DFT results

Crystal & Case & Functional & Remark & Result \\
\hline
CH3CH2OH adsorbed on Rh(111) precovered with 3.0 PF3 per nm² & 1.01 nm² cell & RPBE//rev-vdW-DF2 & the same calculation in rev-vdW-DF2 missed its lab check on clean surfaces & energy of adsorption (negative = exothermic) 0.14 eV; change in adsorption energy relative to the clean surface (positive = weaker binding) 0.09 eV \\
Al(CH3)3 adsorbed on Al-terminated RuAl(100) precovered with 2.5 (EtCp) per nm² & 1.61 nm² cell & rev-vdW-DF2 & this method missed its lab check on clean surfaces & energy of adsorption (negative = exothermic) -0.69 eV \\
CO2 adsorbed on bare Pd(111) & coverage 0.95 per nm², intact & r²SCAN+rVV10 & this method missed its lab check & adsorption energy, defined as E(adsorbate/surface) − E(surface) − E(free adsorbate) -0.29 eV \\
CO$_{2}$ adsorbed on silicon (100)-(2×1) terminated with one F per dimer atom & coverage 0.85 × 10¹⁴ cm⁻², molecular state & ωB97M-V//r²SCAN+rVV10 & not checked against measurements; at best metastable, as a reacted form is lower in r2SCAN+rVV10 & adsorption energy, defined as E(adsorbate/surface) − E(surface) − E(free adsorbate) -0.42 eV \\
atomic F adsorbed on Al/Rh-terminated RhAl(110) precovered with 6.9 Al(CH3) per nm² & 1.01 nm² cell & optB88-vdW//rev-vdW-DF2 & the same calculation in rev-vdW-DF2 missed its lab check on clean surfaces; the surface itself rearranges; the layer rearranges into a higher form than its reference, and a lower one may exist & energy of adsorption (negative = exothermic) -4.67 eV; change in adsorption energy relative to the clean surface (positive = weaker binding) 0.09 eV \\
Mo((CH3)3CN)2(N(CH3)2)2 adsorbed on Si-terminated tetragonal MoSi2(112) precovered with 3.6 I per nm² & 1.65 nm² surface supercell & RPBE//rev-vdW-DF2 & the same calculation in rev-vdW-DF2 missed its lab check on clean surfaces & energy of adsorption (negative = exothermic) 1.27 eV \\
Si$_{2}$H$_{6}$ adsorbed on the F-precovered (16.9 nm⁻²), Si-terminated (112) surface of tetragonal WSi$_{2}$ & 1.24 nm² surface supercell & optB88-vdW//rev-vdW-DF2 & the same calculation in rev-vdW-DF2 missed its lab check on clean surfaces; the surface itself rearranges; the layer rearranges into a lower form than its reference; the layer has a lower arrangement that the search missed; may include a further rebuilding of the surface & energy of adsorption (negative = exothermic) -0.46 eV; change in adsorption energy relative to the clean surface (positive = weaker binding) 0.00 eV \\
SiH3(NMe2) adsorbed on fluorinated MgO(111), with 13.1 bridging F per nm² & coverage 1.09 × 10¹⁴ cm⁻², molecular state & HSE06-D3//r²SCAN+rVV10 & not checked against measurements & adsorption energy, defined as E(adsorbate/surface) − E(surface) − E(free adsorbate) -0.54 eV \\
Ru(MeCp)2 adsorbed on Ru(0001) precovered with 7.5 CO per nm² & 1.59 nm² surface supercell & optB88-vdW//rev-vdW-DF2 & the same calculation in rev-vdW-DF2 missed its lab check on clean surfaces & energy of adsorption (negative = exothermic) -1.55 eV; change in adsorption energy relative to the clean surface (positive = weaker binding) -0.29 eV \\
Al(CH3)3 adsorbed on Al-terminated γ-TiAl(110) precovered with 4.4 N(CH3)2 per nm² & 1.37 nm² cell & optB88-vdW//rev-vdW-DF2 & the same calculation in rev-vdW-DF2 missed its lab check on clean surfaces; an adsorbed state may be short-lived; it may split as it lands & energy of adsorption (negative = exothermic) -0.59 eV \\
NO adsorbed on bare hexagonal La2O3(0001) & coverage 0.83 per nm², intact & HSE06-D3//r²SCAN+rVV10 & not checked against measurements & adsorption energy, defined as E(adsorbate/surface) − E(surface) − E(free adsorbate) -0.26 eV \\
pyridine adsorbed on hydroxylated α-Al2O3(1-102), with 4.1 terminal OH and 4.1 bridging OH per nm² & coverage 0.82 × 10¹⁴ cm⁻², molecular state & r²SCAN+rVV10 & not checked against measurements & adsorption energy, defined as E(adsorbate/surface) − E(surface) − E(free adsorbate) -1.63 eV \\